Simulation summary

| crystal | space group | functional | magnetic moment [μB per atom] |
|---|---|---|---|
| CaO | Pm-3m | PBE0 | 0.0 |
| grattarolaite (Fe3O7P) | #160 | DFT (r2SCAN) | 0.0 |
| ZrLi2N2 | #164 | DFT (r2SCAN) | 0.0 |
| ZrY2N3 | #164 | DFT (PBEsol) | 0.0 |
| scheelite WCaO4 | - | r²SCAN+rVV10 | 0.0 |
| GaCu3Ca4 | #25 | r²SCAN+rVV10 | 0.0 |
| Mg2B2O5 | P21/c | DFT (r2SCAN) | 0.0 |
| GaCuBa2 | #160 | DFT-LDA | 0.0 |